Simulation summary

Compound; Symmetry; Method; Remark; Result
monoclinic RbK2CuF6; P21/c; r²SCAN; -; "energy above hull 27 meV/atom; cohesive energy 3.71 eV/atom; density 3.36 g/cm³"
orthorhombic CaSc5In6; Immm; r²SCAN; -; resistivity times mean free path along worst axis 25.6 ×10⁻¹⁶ Ω m²
monoclinic CoIr3; C2/m; r²SCAN; metallic, and in good metals electrons carry most of the heat; "bulk over shear modulus 1.61; longitudinal sound speed 5.48 km/s; transverse sound speed 3.19 km/s; mean sound speed 3.54 km/s; Debye temperature 443 K; minimum lattice thermal conductivity 1.2 W/(m K)"
Ba2LaMoO6; C2/m; r2SCAN+U; -; "electrons per atom (filled shells, Mo 4d) 3.4; band centre from the valence band top (filled shells, Mo 4d) -4.66 eV; electrons per atom (filled shells, O 2p) 4.9; band centre from the valence band top (filled shells, O 2p) -3.18 eV"